With rev-vdW-DF2, we obtain for the reaction Ti(N(CH3)2)2* → Ti(CH3NCH2)(N(CH3)2)* + H* on Al-terminated γ-TiAl(110) (remark: the barrier may be too low, as DFT didn't follow the whole path) a C-H distance in the transition state (breaking bond) of 1.59 Å, a magnitude of the transition state's imaginary frequency (rigid slab) of 956 cm-1, a net Bader charge on the adsorbate in the transition state of -0.90 e and a zero-point correction to the forward barrier of -0.12 eV.

Calculations on L12-ordered CuAu3 (DFT-r2SCAN optimised crystal structure) with LAK yield a mean Fermi velocity of 12.3 ×10⁵ m/s.

With harmonic transition-state theory on r2SCAN+rVV10//rev-vdW-DF2, we obtain for the reaction RuO(tmm)* → RuO* + tmm* on Ru(10-11) (tmm: trimethylenemethane) (remark: the same calculation in rev-vdW-DF2 missed its lab check on barriers; DFT didn't follow the whole path) a log10 of the forward rate constant in s⁻¹ (200 °C) of 5.7, a log10 of the forward rate constant in s⁻¹ (300 °C) of 7.0, a log10 of the forward rate constant in s⁻¹ (400 °C) of 8.0 and a log10 of the backward rate constant in s⁻¹ (300 °C, per site at unit coverages) of 7.8.

Calculations on cyclo[CCCHCHCHCH]_ads → cyclo[CCCCHCHCH]_ads + H_ads at the molybdenum (321) surface with rev-vdW-DF2 yield a C-H distance in the transition state (breaking bond) of 1.53 Å, a magnitude of the transition state's imaginary frequency (rigid slab) of 1132 cm-1, a net Bader charge on the adsorbate in the transition state of -1.97 e and a zero-point correction to the forward barrier of -0.19 eV.

Calculations on wurtzite-structure AlN with 16.7% of its cation sites occupied by Lu (biaxially strained (-2%) (0001) film, single Al40Lu8N48 SQS, coherent polarization reversal through the layered hexagonal phase) with r2SCAN+rVV10 (remark: not checked against measurements) yield a switching barrier of 536.3 meV per formula unit, an energy of the reversed state relative to the start, with the dopants left in place of 4.2 meV per formula unit and a spontaneous polarization (half the charge switched along c) of 132.6 μC/cm².

With HSE06, we obtain for Mg on Hf's site in HfO2 [Pca21] (in its lowest form at each charge) (remark: not checked against measurements) a lowest principal value of the elastic dipole (positive if it expands the crystal) (charge -2, Fermi level at the valence band top) of -0.5 eV, a middle principal value of the elastic dipole (positive if it expands the crystal) (charge -2, Fermi level at the valence band top) of 4.8 eV and a highest principal value of the elastic dipole (positive if it expands the crystal) (charge -2, Fermi level at the valence band top) of 6.7 eV.

With r2SCAN, we obtain for interstitial Ta (Ta_i) diffusion in tungsten disilicide (WSi2) [I4/mmm] a magnetic moment of Ta (in the lowest state) of 0.0 μB, a relaxation volume (in the lowest state) of 30.9 Å³, a shortest Ta-Si distance (in the lowest state) of 2.49 Å and a shortest Ta-W distance (in the lowest state) of 3.22 Å.

With r2SCAN+rVV10//rev-vdW-DF2, we obtain for the reaction CH3C(C)CH3* → CH3C(C)CH2* + H* on Al-terminated Al3Ti(110) (remark: the same calculation in rev-vdW-DF2 missed its lab check) an activation barrier from the adsorbed reactant of 1.30 eV.

With ωB97M-V//ωB97X-D3(BJ), we obtain for the gas-phase dissociative ionization e⁻ + BCl3(py) → BCl3⁺ + pyridine + 2 e⁻ (py: pyridine) (remark: not checked against measurements) a thermochemical threshold energy at 0 K of 12.54 eV.

With rev-vdW-DF2 with HSE06 band edges, we obtain for W_Al in aluminum nitride (AlN) (chemical potentials referenced to the elemental phases) (remark: not checked against measurements) a formation energy with Fermi level in mid gap of 5.49 eV and a most stable charge with Fermi level in mid gap of 1 e.

Calculations on the reaction Ru(EtCp)2 → C14H17Ru* + H* (by C-H scission; Ru(EtCp)2 = bis(ethylcyclopentadienyl)ruthenium) at a full inhibitor layer of (dimethylamino)trimethylsilane (bound by SiMe3(NMe2) → SiC5H14N* + ½ H2; 2.0 per nm²), less one molecule per cell, on clean cobalt (0001) surface (1.47 nm² surface unit cell) with rev-vdW-DF2//r2SCAN+rVV10 (remark: not checked against measurements; the top may be a constrained point on the way into the layer) yield a transition-state energy (relative to the separated reactants) of -0.12 eV, an activation barrier (from the adsorbed state) of 1.01 eV and a shift of the transition-state energy by the inhibitor (inhibited less uninhibited surface, each at its best site) of 0.26 eV.

With r2SCAN, we obtain for the fcc Cu Σ9 (771)/(-5-57) [1-10] asymmetric tilt GB (remark: not checked against measurements; a lower structure may exist; may depend on the cell's size) a work of separation of 2.74 J/m².

With r2SCAN on HSE06 geometries, we obtain for P_Al in alpha-alumina [R-3c] (charge -1, spin 1/2, about C3 symmetry, nucleus: P with 3 O at 1.88 to 1.90 Å, part of the defect and with the most spin) (remark: the isotropic part lacks core polarization) an isotropic ³¹P hyperfine coupling a of -114 MHz and an axial ³¹P hyperfine coupling b (A∥ = a + 2b) of 331 MHz.

With HSE06, we obtain for Hf0.5Zr0.5O2:Mn (Pca2₁, 9.38% cation-site substitution, 4.69% of O sites vacant for charge balance) (zero external stress, random alloy modelled by one Zr15Hf14Mn3O61 SQS) (remark: not checked against measurements) a calculated band gap (counting any defect levels) of 3.46 eV.

Calculations on single Sb atom on unsupported 1H-phase MoSe2 monolayer with a Mo vacancy and three of the Se atoms bonded to it also missing, cut from the upper face with rev-vdW-DF2 on r2SCAN+rVV10 geometries (remark: the same calculation in r2SCAN+rVV10 missed its lab check) yield a binding energy (at its deepest site, against the free atom, positive if bound) of 2.94 eV, an energy relative to the free atom (at the transition state for passing through) of -1.99 eV, an energy relative to an adatom on the pristine sheet (at its deepest site) of -2.59 eV and an energy relative to an adatom on the pristine sheet (at the transition state for passing through) of -1.64 eV.

Calculations on gaseous SiH2(NEt2)⁺ (singlet, cation of: (diethylamido)dihydridosilicon) with ωB97X-D3(BJ) yield a zero-point energy of 4.313 eV.